{"formula": "Al₂LaCaSi₂", "sg": "C2/m", "xc": "LDA", "volume per atom [Å³/atom]": 21.4}
{"formula": "Hg₂Cd₃Se₅", "sg": "Cm", "case": "Mg_Cd center (site 2 of 2), 1-in-9 replacement", "xc": "r²SCAN", "substitution energy E_sub [eV]": -1.36}
{"formula": "CsCl-type CdDy (110)", "case": "5.3 Å thick film", "xc": "PBEsol+SOC", "work function Φ [eV]": 3.38}
{"formula": "Hf₃BaN₄", "sg": "P6₃/mmc", "case": "Ti_Hf center (site 2 of 2), 1-in-18 replacement", "xc": "r²SCAN", "substitution energy E_sub [eV]": 0.60}
{"formula": "epsilon-VPO5", "sg": "Cc", "case": "Si substituting for P, 1 in 4", "xc": "BLYP+U", "cell spin magnetic moment [Bohr magnetons]": 0.998, "max. atomic spin moment ms [Bohr magnetons]": 0.099}
{"formula": "Al₅Ge", "sg": "Cmmm", "xc": "HSE", "density of electronic states g(E) within roughly 0.4 eV on either side of the Fermi level [states/eV per atom]": 0.357}
{"formula": "MnCaF₆", "sg": "Fm-3m", "xc": "DD-RSH-CAM", "calculated widest DOS gap near the Fermi level EF [eV]": 9.415, "calculated occupied-unoccupied gap [eV]": 9.415, "max. atomic spin moment ms [Bohr magnetons]": 3.084}
{"formula": "In₄PAs₂Sb (100)", "sg": "I-42m", "case": "6.1 Å thick film", "xc": "MS-B86bl", "work function Φ [eV]": 4.86}
{"formula": "Cd₂Ba₂Sb₃", "sg": "C2/m", "case": "V_Ba⁰ center (6-fold site), pure-element reservoirs, 28-atom supercell", "xc": "GGA-PBEsol", "remark": "doubtful: it relaxed to a cell whose proportions differ from the given one's by over 8%", "formation enthalpy [eV]": 3.75}
{"formula": "CrTi", "sg": "P6₃/mmc", "case": "vanadium atom occupying a chromium lattice site, 1-in-18 replacement", "xc": "r2SCAN+rVV10", "substitution energy E_sub [eV]": -0.02}
{"formula": "Co₂PrSi₂ (100)", "sg": "I4/mmm", "case": "5.8 Å thick film", "xc": "GGA-PBEsol", "average nearest-neighbor distance ⟨dNN⟩ [Å]": 2.367, "slab thickness d between the centres of the outermost atoms [Å]": 4.121, "shortest interatomic distance [Å]": 2.167}
{"formula": "Ti₆C₅O", "sg": "C2/m", "case": "V_Ti⁰ center (site 2 of 2), supercell size: 36 atoms", "xc": "r²SCAN", "average outward breathing displacement of the defect's nearest neighbours [Å]": 0.081, "largest displacement of a host atom [Å]": 0.127}
{"formula": "TeSe5", "sg": "C2", "xc": "rev-vdW-DF2", "remark": "doubtful: the gap is so narrow that the bands may be inverted", "effective mass of electrons [m_0]": 0.07}
{"formula": "Pb₇S₄Se₃", "sg": "C2/m", "xc": "r²SCAN", "cell length a [Å]": 7.421, "b lattice parameter [Å]": 4.286, "lattice constant c [Å]": 24.62}
{"formula": "Y₂Sc₂CSn₂ (100)", "sg": "I4/mmm", "case": "11.2 Å thick film", "xc": "r²SCAN", "work function Φ [eV]": 3.47}
{"formula": "NiAg4Al5", "sg": "Pm", "case": "neutral Al vacancy (site 4 of 5), 40-atom cell", "xc": "HSE", "density of electronic states g(E) within roughly 0.4 eV on either side of the Fermi level [states/eV per atom]": 0.236}
{"formula": "Zn₃Sr (100)", "sg": "Pmmn", "case": "4.3 Å thick film", "xc": "r2SCAN+SOC", "remark": "doubtful", "density of electronic states g(E) within roughly 0.2 eV on either side of the Fermi level [states/eV per atom]": 0.720}
{"formula": "Cu₃Pd₂", "sg": "C2/m", "case": "Au_Pd center, 1-in-12 replacement", "xc": "HSE", "density of electronic states g(E) within roughly 0.4 eV on either side of the Fermi level [states/eV per atom]": 0.233}
{"formula": "Sc₄Ge₂Sb", "sg": "I-42d", "case": "Al_Ge center, 1-in-8 replacement", "xc": "r²SCAN", "cell length a [Å]": 8.471, "lattice constant c [Å]": 8.339, "mean dopant-site bond length (CN = 8) [Å]": 2.937, "lattice volume change on a per-atom basis [%]": 0.711}
{"formula": "CsCl-type RuV", "case": "Mn_V center, 6.25% Mn doping", "xc": "TM", "remark": "doubtful: the cells may be in different spin or electronic states, so their differences needn't come from the stated change", "density of electronic states g(E) within roughly 0.4 eV on either side of the Fermi level [states/eV per atom]": 1.230}
{"formula": "W₂V₅Ti", "sg": "I4/mmm", "case": "Ta_Ti center, 1-in-4 replacement", "xc": "GGA-PBEsol", "substitution energy E_sub [eV]": -0.04}
{"formula": "MgPt5Zn4", "sg": "P4/mmm", "case": "(110) surface, 8.1 Å film", "xc": "r²SCAN", "average nearest-neighbor distance ⟨dNN⟩ [Å]": 2.616, "slab thickness d between the centres of the outermost atoms [Å]": 6.486, "shortest interatomic distance [Å]": 2.536}
{"formula": "Zr4InSiC2", "sg": "P-6m2", "case": "(11-20) surface, 5.0 Å film", "xc": "r2SCAN+D3(BJ)", "specific surface energy [J m⁻²]": 2.30}
{"formula": "TaNbMo2C2", "sg": "P3m1", "case": "W substituting for Ta, 1 in 4", "xc": "r²SCAN", "cell length a [Å]": 3.093, "lattice constant c [Å]": 9.482, "mean dopant-site bond length (CN = 3) [Å]": 2.135, "lattice volume change on a per-atom basis [%]": -0.654}